Computed values

Crystal	Symmetry	Case	Functional	Remark	Electron affinity [eV]	experiment
Mg₄PBr₅	No. 189	(101̄0) face, 20.4 Å thick film	r2SCAN+rVV10	-	3.0	-
Ga₃P₂As	No. 156	(112̄0) face, 3.9 Å thick film	PBEsol	-	3.8	-
InGaNAs	-	(112̄0) slab, roughly 7 angstroms thick, using the ordered phase's crystallographic axes, outermost arsenic atoms replaced by phosphorus	PBEsol	-	4.5	-
ordered In₀.₆Ga₀.₄Sb	No. 5	(100) face, 10.1 Å thick film	PBEsol	-	4.1	-
AlNbN₂Br₂	No. 6	freestanding sheet, 1L	r2SCAN	doubtful	4.3	-
keatite (SiO2)	P43212	(001) surface, 9.1 Å film	PBE0@PBE	-	3.8	SiO2 (amorphous): electron affinity 0.9 eV (300 K, approximate)
Sn₂GeSeTe₂	No. 156	(112̄0) face, 6.5 Å thick film	HSEsol	-	4.2	-
wurtzite indium phosphide	No. 186	(101̄0) face, 3.6 Å thick film	PBE	-	3.6	InP (cubic, F-43m): electron affinity 4.4 eV
ordered Mg₀.₅Zn₀.₅I₂	No. 10	freestanding sheet, 2 layers thick	PBEsol+D3(BJ)	-	4.0	-
SnSSe	-	neutral Sn vacancy (next to 4 S and 2 Se) in a sheet, 27-atom cell	PBEsol	doubtful	4.9	-
Ga₂AlPAs₂	No. 119	(100) face, 7.9 Å thick film	PBE	-	4.0	-
KCl (potassium chloride)	-	(110) slab, ~8 Å thick, outermost K replaced by Rb	PBE+D3(BJ)	-	0.3	-
zinc-blende CuCl	F-43m	(110) surface, 16.8 Å film	PBEsol	doubtful: the cells may differ in a second way, such as a distortion that only some of them made, so their differences needn't come from the stated change	4.0	-
C (carbon)	No. 227	(110) face, 6.3 Å thick hydrogen-passivated film	PBEsol	-	1.0	-
Si₃H	-	freestanding sheet, Br substitution at the outermost H sites	PBE	-	4.5	-
cubic silver oxide	No. 224	(111) face, 8.1 Å thick film	BLYP	-	4.2	-